compound; symmetry; case; theory; remark; net spin moment of the cell [μB]; largest spin moment on one atom [μB]
GdInO3; P6_3cm; Zr_In, 1-in-6 replacement; OFR2; doubtful; 41.62; 6.644
Ba2H3I; P-3m1; neutral F interstitial, 24-atom cell; WC; -; 1; 0.195
modified spinel Zn2SiO4; -; Bi_Si, 1-in-4 replacement; r2SCAN+D3(BJ); -; 0.969; 0.259
GeSi11; R3; neutral H_i, 48-atom simulation cell; r2SCAN+rVV10; doubtful: the moment doesn't fit the electron count, so bands are partly filled on this k-mesh; 0.592; 0.030
MgCuVO4; Cmcm; Hf substituting for V, 1 in 4; DFT (r2SCAN); -; 1; 0.263
K2PdO2; Cmc2_1; neutral Li_i, 30-atom simulation cell; MS-B86bl; -; 1; 0.643
grattarolaite (Fe3PO7); -; F_O (3-fold site), 14.3% F-doped; hybrid DFT (HSE06); not the ground state; 14; 3.771
chalcopyrite CuAlS2; I-42d; Mo_Al, 1-in-8 replacement; DFT (r2SCAN); -; 1; 0.668
kesterite-type Cu2ZnSnSe4; -; Ni_Sn, 1-in-5 replacement; DFT (r2SCAN); -; 2; 1.262
2H-MoTe2; P63/mmc; Mn substituting for Mo, 1 in 8; rVV10; -; 1; 1.972
MgZn3O4; Cmcm; neutral V_Zn (site 1 of 2), 32-atom simulation cell; DFT (LDA); -; 2; 0.333
Cu2ZnGeTe4; I-42m; Nb_Ge, 1-in-5 replacement; HISS; -; 1; 0.857
Li2HOCl; P4mm; neutral Li vacancy, 40-atom cell; mTASK; -; 0.999; 0.284
PtBr2I2; P-1; neutral V_Br (site 2 of 2), 30-atom simulation cell; BEEF-vdW; -; 0.999; 0.340
NaAgMnTe2; P3m1; Bi_Te (next to 1 Ag and 3 Mn), 1-in-12 replacement; DFT-PBEsol; not the ground state; 29; 4.302
AgCN4H4; P-1; Pt_Ag, 1-in-4 replacement; r2SCAN+D3(BJ)-ATM; -; 1; 0.419